At the r2SCAN+rVV10 level, the 121Sb Mössbauer spectrum of PbSb4S7 [P21/m] shows a mean isomer shift δ with respect to InSb of -6.01 mm/s.

According to r2SCAN+rVV10, Sb-121 Moessbauer spectrometry of BeSb2 [C2/c] has a mean isomer shift δ with respect to InSb of 0.15 mm/s.

According to r2SCAN+rVV10, Sb-121 Moessbauer spectrometry of Ca3Sb4 [Fdd2] has a mean isomer shift δ with respect to InSb of -0.48 mm/s.

At the r2SCAN level, the 121Sb Mössbauer spectrum of ScMnSb2 [P4/nmm] shows a mean isomer shift δ with respect to InSb of 0.10 mm/s.

At the r2SCAN+rVV10 level, the 121Sb Mössbauer spectrum of Ba8Sb5Te [I-4] shows a mean isomer shift δ with respect to InSb of 0.93 mm/s.

According to r2SCAN+rVV10, Sb-121 Moessbauer spectrometry of BiSb2 [P-3m1] has a mean isomer shift δ with respect to InSb of -2.62 mm/s.

At the r2SCAN level, the 121Sb Mössbauer spectrum of Ti5Nb5Sb6 [Amm2] shows a mean isomer shift δ with respect to InSb of 2.17 mm/s.

At the r2SCAN level, Sb-121 Moessbauer spectrometry of Sb5(PO4)6 [P1] shows a mean isomer shift δ with respect to InSb of -2.37 mm/s.

According to r2SCAN+rVV10, Sb-121 Moessbauer spectrometry of Sb8Se9 [R-3m] has a mean isomer shift δ with respect to InSb of -6.10 mm/s.

At the r2SCAN+rVV10 level, Sb-121 Moessbauer spectrometry of LaSb3 [C2/m] shows a mean isomer shift δ with respect to InSb of -1.33 mm/s.

At the r2SCAN+rVV10 level, Sb-121 Moessbauer spectrometry of BaMnSb2 [I4/mmm] shows a mean isomer shift δ with respect to InSb of 0.00 mm/s.

According to r2SCAN+rVV10, Sb-121 Moessbauer spectrometry of Ca11GaSb9 [Iba2] has a mean isomer shift δ with respect to InSb of 0.94 mm/s.

At the r2SCAN+rVV10 level, Sb-121 Moessbauer spectrometry of ZnSn4Sb5 [R3m] shows a mean isomer shift δ with respect to InSb of -0.99 mm/s.

At the r2SCAN level, Sb-121 Moessbauer spectrometry of CaNi6Sb4 [P-6m2] shows a mean isomer shift δ with respect to InSb of 1.81 mm/s.

According to r2SCAN+rVV10, Sb-121 Moessbauer spectrometry of Ca6Sb3O2 [I4/mmm] has a mean isomer shift δ with respect to InSb of 1.31 mm/s.

According to r2SCAN, the 121Sb Mössbauer spectrum of La2PdCu3Sb4 [P-4m2] has a mean isomer shift δ with respect to InSb of 0.57 mm/s.

At the r2SCAN level, Sb-121 Moessbauer spectrometry of Sr2PdPt4Sb3 [P-4m2] shows a mean isomer shift δ with respect to InSb of 1.60 mm/s.

At the r2SCAN level, Sb-121 Moessbauer spectrometry of Co3Mn3Sb2O16 [P1] shows a mean isomer shift δ with respect to InSb of 7.06 mm/s.

According to r2SCAN+rVV10, Sb-121 Moessbauer spectrometry of Sr2AgSb2 [C2/m] has a mean isomer shift δ with respect to InSb of 1.07 mm/s.

At the r2SCAN+rVV10 level, the 121Sb Mössbauer spectrum of Na3Ca3GaSb4 [P63mc] shows a mean isomer shift δ with respect to InSb of 1.16 mm/s.

According to r2SCAN, Sb-121 Moessbauer spectrometry of La2Ni4CuSb3 [P-4m2] has a mean isomer shift δ with respect to InSb of 2.18 mm/s.

According to r2SCAN+rVV10, the 121Sb Mössbauer spectrum of Sn5Sb4Te [Immm] has a mean isomer shift δ with respect to InSb of -1.23 mm/s.

At the r2SCAN+rVV10 level, Sb-121 Moessbauer spectrometry of Ba3ScSb3 [P2_1/c] shows a mean isomer shift δ with respect to InSb of 1.15 mm/s.

According to r2SCAN+rVV10, Sb-121 Moessbauer spectrometry of BaGa2Sb2 [Pnma] has a mean isomer shift δ with respect to InSb of 0.31 mm/s.

At the r2SCAN+rVV10 level, the 121Sb Mössbauer spectrum of Sb3Se2 [R-3m] shows a mean isomer shift δ with respect to InSb of -4.19 mm/s.

At the r2SCAN+rVV10 level, Sb-121 Moessbauer spectrometry of RuPtSb6 [C2/m] shows a mean isomer shift δ with respect to InSb of -0.39 mm/s.

According to r2SCAN, Sb-121 Moessbauer spectrometry of Ti12SnSb3 [Pmmm] has a mean isomer shift δ with respect to InSb of 2.92 mm/s.

According to r2SCAN+rVV10, Sb-121 Moessbauer spectrometry of InSbSe [Cm] has a mean isomer shift δ with respect to InSb of -1.91 mm/s.

According to r2SCAN+rVV10, Sb-121 Moessbauer spectrometry of Ba3Sb2Se7 [C2/c] has a mean isomer shift δ with respect to InSb of -4.01 mm/s.

At the r2SCAN+rVV10 level, Sb-121 Moessbauer spectrometry of Ba3Cu2Zn2Sb4 [P-3m1] shows a mean isomer shift δ with respect to InSb of 1.38 mm/s.

According to r2SCAN, Sb-121 Moessbauer spectrometry of TiSb [P6_3/mmc] has a mean isomer shift δ with respect to InSb of 1.31 mm/s.

At the r2SCAN+rVV10 level, Sb-121 Moessbauer spectrometry of Bi3Sb2 [Cm] shows a mean isomer shift δ with respect to InSb of -2.06 mm/s.